GaInO4Zn in P2/m, F–F complex (F_i–F_i), Ga and Zn ordered in rows, charge -1, spin 1/2, about Cs symmetry, nucleus: Ga with 1 F at 1.89 Å and 5 O at 1.91 to 2.11 Å, 1.91 Å from the atom with the most spin, mean of 2 alike by PBEsol on HSE06 geometries (remark: this charge is never the stable one; the isotropic part lacks core polarization) => ⁶⁹Ga isotropic hyperfine coupling -66.9 MHz, b(⁶⁹Ga) (axial hf term, A∥ = a + 2b) -0.32 MHz
wurtzite GaN in P63mc, interstitial Co, charge +2, spin 3/2, about C3v symmetry, nucleus: Ga with 4 N at 1.90 to 2.02 Å and 1 Co at 2.58 Å, 2.58 Å from the atom with the most spin, mean of 3 alike by DD-PBE0 on HSE06 geometries (remark: the isotropic part lacks core polarization) => ⁶⁹Ga isotropic hyperfine coupling -5.22 MHz, b(⁶⁹Ga) (axial hf term, A∥ = a + 2b) 0.65 MHz
β-Ga2O3 in C2/m, O–O complex (O_i–O_i), charge +1, spin 1/2, about C1 symmetry, nucleus: Ga with 6 O at 1.92 to 2.08 Å, 2.94 Å from the atom with the most spin by r²SCAN on HSE06 geometries (remark: this charge is never the stable one; the isotropic part lacks core polarization; in a test radical the isotropic part was over 25% off the all-electron value) => ⁶⁹Ga isotropic hyperfine coupling -22.8 MHz, b(⁶⁹Ga) (axial hf term, A∥ = a + 2b) 0.17 MHz